Calculated properties

With r2SCAN on r2SCAN+rVV10 geometries, we obtain for an F atom (bonded to W; accepting an H bond from O; one of 4 alike) of intact adsorbed WOF4 on hydroxylated α-Al2O3(0001) surface with 15.3 bridging OH groups per nm² (coverage 0.73 per nm²) (remark: less sure, as electrons probably drifted into a level that the hole pulls down) a Bader charge of F with the core hole (hole charge included) of 0.04 e and an adsorbate Bader electron gain in the core-hole state (overstates charge transfer) of 0.13.

With r2SCAN meta-GGA, we obtain for MgF2 in P42/mnm (rutile-type structure) a Bader charge of F (on the site beside 3 Mg) of -0.86 e and a Bader charge of Mg (on the site beside 6 F) of 1.72 e.

Calculations on an F atom (bonded to Ir of the surface) of reacted hexafluorobutadiene (split into F (on Ir) and C4F5 (on Ir and O)) on Ir(111)-(2×2) with 0.25 ML of O in fcc sites (coverage 0.98 per nm²) with r2SCAN on r2SCAN+rVV10 geometries (remark: other products may be lower) yield a Bader atomic charge q(F) in the electronic ground state of -0.59 e, a Bader charge of F with the core hole (hole charge included) of 0.00 e and an adsorbate Bader electron gain in the core-hole state (overstates charge transfer) of 0.52.

Calculations on an F atom (bonded to Zn of the surface) of intact adsorbed ClF3 on clean amorphous InGaZnO4 (coverage 0.86 per nm²) with r2SCAN on r2SCAN+rVV10 geometries (remark: one small patch, and a learned potential made the glass; partly dissociated, with a bond stretched by over 18%; at best metastable, as a reacted form is lower) yield a Bader atomic charge q(F) in the electronic ground state of -0.63 e, a Bader charge of F with the core hole (hole charge included) of 0.00 e and an adsorbate Bader electron gain in the core-hole state (overstates charge transfer) of 0.27.

With r2SCAN on r2SCAN+rVV10 geometries, we obtain for an F atom (bonded to 2 Hf of the surface) of reacted F2 (split into 2 × F (on Hf)) on a-HfO2 with OH coverage of 6.7 nm⁻² (coverage 0.84 per nm²) (remark: one small patch, and a learned potential made the glass; other products may be lower) a Bader atomic charge q(F) in the electronic ground state of -0.77 e, a Bader charge of F with the core hole (hole charge included) of -0.02 e and an adsorbate Bader electron gain in the core-hole state (overstates charge transfer) of 0.25.

Calculations on an F atom (in F5W; bonded to W, and to Zr of the surface; F-W 2.06 Å, F-surface Zr 2.19 Å) of reacted WF6 (split into F5W (on O and Zr) and F (on Zr)) on clean m-ZrO2(-111) (coverage 0.75 per nm²) with r2SCAN on r2SCAN+rVV10 geometries (remark: other products may be lower) yield a Bader atomic charge q(F) in the electronic ground state of -0.70 e, a Bader charge of F with the core hole (hole charge included) of -0.01 e and an adsorbate Bader electron gain in the core-hole state (overstates charge transfer) of 0.27.

Calculations on an F atom (in F4S, which has no bond to the surface; bonded to S; one of 2 alike) of reacted SF6 (split into F4S (with no bond to the surface) and 2 × F (on Ti)) on (111)-oriented TiN with O on every N site of the next growth layer and H attached to one of every three such O atoms (coverage 1.08 per nm²) with r2SCAN on r2SCAN+rVV10 geometries (remark: an idealized termination; other products may be lower; a charge-transfer final state, so the main line may lie higher) yield a Bader charge of F with the core hole (hole charge included) of 0.01 e and an adsorbate Bader electron gain in the core-hole state (overstates charge transfer) of 0.84.

Calculations on an F atom (bonded to Si of the surface; F-surface Si 1.58 Å) of reacted NF3 (split into FNO (with O from the slab, with no bond to the surface) and 2 × F (on Si)) on dehydrated amorphous SiO2 with strained, exposed Si sites and 1.4 free OH/nm² (coverage 0.69 per nm²) with r2SCAN on r2SCAN+rVV10 geometries (remark: one small patch, and a learned potential made the glass; the surface is metastable, as it has a lower form; other products may be lower) yield a Bader atomic charge q(F) in the electronic ground state of -0.84 e, a Bader charge of F with the core hole (hole charge included) of -0.02 e and an adsorbate Bader electron gain in the core-hole state (overstates charge transfer) of 0.18.

Calculations on an F atom (in F5Mo; bonded to Mo; one of 2 alike) of reacted MoF6 (split into F4Mo (on Ni and Si) and 2 × F (on Si)) on clean NiSi(010) (Pnma setting, b the shortest axis) (coverage 0.89 per nm²) with r2SCAN on r2SCAN+rVV10 geometries (remark: the thin slab distorts; the surface is metastable, as it has a lower form; other products may be lower) yield a Bader atomic charge q(F) in the electronic ground state of -0.56 e, a Bader charge of F with the core hole (hole charge included) of 0.03 e, an adsorbate Bader electron gain in the core-hole state (overstates charge transfer) of 0.86 and a full span of initial-state F 1s XPS shifts within the set of like atoms (highest − lowest) of 0.32 eV.

Calculations on an F atom (bonded to Si of the surface) of reacted NF3 (split into N (on Si) and 3 × F (on Si)) on Si(100)-(2×1), with one OH and one H on each dimer, and every OH on the same side of the row (coverage 0.85 per nm²) with r2SCAN on r2SCAN+rVV10 geometries (remark: other products may be lower) yield a Bader atomic charge q(F) in the electronic ground state of -0.85 e, a Bader charge of F with the core hole (hole charge included) of -0.04 e and an adsorbate Bader electron gain in the core-hole state (overstates charge transfer) of 0.20.

With RPBE, we obtain for a F interstitial defect in cobalt metal (Co) in Fm-3m, cubic (ferromagnetic, another low site, F next to 6 Co, 1.78 Å from the nearest ideal Co site) a F Bader charge of -0.78 e, a F Bader volume of 7.7 Å^3, a local magnetic moment on F of 0.14 μ_B and a total magnetic moment difference M_defect − M_perfect of 0.2 μ_B.

With r2SCAN on r2SCAN+rVV10 geometries, we obtain for an F atom (bonded to 2 Mo of the surface) of the adsorbed product of the step WF5* → WF4* + F* (earlier: WF6 dissociates at its bond to F) on pristine molybdenum (110) substrate (coverage 0.89 per nm²) (remark: the product may have lower forms) a Bader atomic charge q(F) in the electronic ground state of -0.73 e, a Bader charge of F with the core hole (hole charge included) of -0.07 e and an adsorbate Bader electron gain in the core-hole state (overstates charge transfer) of 0.38.

Calculations on a F interstitial defect in titanium disilicide (TiSi2) in Cmcm, orthorhombic (another low site, F next to 1 Si and 2 Ti, 1.18 Å from the nearest ideal Si site) with r2SCAN meta-GGA yield a F Bader charge of -0.98 e and a F Bader volume of 8.7 Å^3.

With r2SCAN on r2SCAN+rVV10 geometries, we obtain for an F atom (bonded to 3 Ru of the surface) of reacted NF3 (split into FN (on Ru) and 2 × F (on Ru)) on O-precovered Ru(0001) (0.25 ML, hcp sites, 2×2) (coverage 0.99 per nm²) (remark: other products may be lower) a Bader atomic charge q(F) in the electronic ground state of -0.61 e, a Bader charge of F with the core hole (hole charge included) of -0.03 e and an adsorbate Bader electron gain in the core-hole state (overstates charge transfer) of 0.47.

Calculations on F bound to the Si vacancy in dinickel silicide (Ni2Si) in Pnma, orthorhombic (F next to 10 Ni) with r2SCAN meta-GGA yield a F Bader charge of -0.75 e and a F Bader volume of 9.1 Å^3.

With r2SCAN meta-GGA, we obtain for P replacing N adjacent to a F interstitial defect in hexagonal gallium(III) nitride (charge +3, atom: F with 3 Ga at 1.93 to 2.21 Å and 1 P at 2.44 Å, part of the defect) a ground-state q_Bader(F) of -0.82 e.

With r2SCAN on r2SCAN+rVV10 geometries, we obtain for an F atom (in F3S, which has no bond to the surface; bonded to S; one of 3 alike) of reacted SF6 (split into F3S (with no bond to the surface) and 3 × F (on Cu)) on pristine copper (111) substrate (coverage 1.14 per nm²) (remark: other products may be lower) a Bader atomic charge q(F) in the electronic ground state of -0.66 e.

With r2SCAN on r2SCAN+rVV10 geometries, we obtain for a surface F atom (bonded to 3 Y; 0.2 Å below the surface's top heavy atom; one of 3 alike) of fluorinated (111) surface of cubic bixbyite Y2O3 with 3.1 bridging F atoms per nm² a Bader atomic charge q(F) in the electronic ground state of -0.85 e and a Bader charge of F with the core hole (hole charge included) of -0.03 e.

Calculations on an added F atom (bonded to 1 Ti at 1.98 Å and 1 Hf at 2.14 Å with an angle of 103°; 1.8 Å into the amorphous HfO2 from the electrode's outer plane) at interstitial F (1.8 Å into the amorphous HfO2 from the electrode's outer plane) in a stack of TiN(001)/a-HfO2/a-SiO2/TiN(001) with 1.7 nm⁻² of excess O with r2SCAN meta-GGA (remark: one small model of the interface; includes a wider rearrangement of the stack) yield a net atomic charge of F from Bader analysis of the ground state of -0.78 e and an on-site electron population difference, core-hole state minus ground state, in bands within ~1 eV of EF of 0.00.

With r2SCAN on r2SCAN+rVV10 geometries, we obtain for an F atom (bonded to C; one of 2 alike) of intact adsorbed CF2 on bare Rh(111) (coverage 1.01 per nm²) a Bader atomic charge q(F) in the electronic ground state of -0.67 e, a Bader charge of F with the core hole (hole charge included) of 0.00 e and an adsorbate Bader electron gain in the core-hole state (overstates charge transfer) of 0.66.

Calculations on an F atom (bonded to Al and Ru of the surface) of reacted ClF3 (split into Cl (on Al and Ru), F (on Al and Ru) and 2 × F (on Al)) on pristine RuAl (110) facet (coverage 1.00 per nm²) with r2SCAN on r2SCAN+rVV10 geometries (remark: other products may be lower) yield a Bader atomic charge q(F) in the electronic ground state of -0.83 e, a Bader charge of F with the core hole (hole charge included) of -0.10 e and an adsorbate Bader electron gain in the core-hole state (overstates charge transfer) of 0.32.

With r2SCAN on r2SCAN+rVV10 geometries, we obtain for an F atom (bonded to Si of the surface; one of 3 alike) of reacted NF3 (split into N (on Co and Si) and 3 × F (on Si)) on uncovered (111) face of CoSi2 with a terminal silicon–cobalt–silicon trilayer (coverage 0.91 per nm²) (remark: other products may be lower) a Bader atomic charge q(F) in the electronic ground state of -0.85 e, a Bader charge of F with the core hole (hole charge included) of -0.08 e, an adsorbate Bader electron gain in the core-hole state (overstates charge transfer) of 0.27 and a full span of initial-state F 1s XPS shifts within the set of like atoms (highest − lowest) of 0.13 eV.

Calculations on an additional F atom in a-Mo2C (in one cell, at the most stable site, with nearby atoms Mo 2.22, Mo 2.23, Mo 2.23, Mo 2.26 Å away) with r2SCAN meta-GGA (remark: a most stable site has a host atom moved to another place, and a lower one may have been missed; a learned potential made the glass) yield a q_Bader(F) of -0.82 e, an approximate volume change per added F atom of 9.5 Å^3 and a maximum host-atom displacement (C atom) of 2.90 Å.

With r2SCAN on r2SCAN+rVV10 geometries, we obtain for an F atom (in F3Si; bonded to Si; one of 3 alike) of reacted SiF4 (split into F3Si (on N) and F (on Si)) on amorphous Si3N4 bearing 4.3 NH2 groups and 4.3 NH groups per square nanometer (coverage 0.86 per nm²) (remark: one small patch, and a learned potential made the glass; the surface is metastable, as it has a lower form; other products may be lower) a Bader atomic charge q(F) in the electronic ground state of -0.85 e, a Bader charge of F with the core hole (hole charge included) of -0.02 e, an adsorbate Bader electron gain in the core-hole state (overstates charge transfer) of 0.15 and a full span of initial-state F 1s XPS shifts within the set of like atoms (highest − lowest) of 0.17 eV.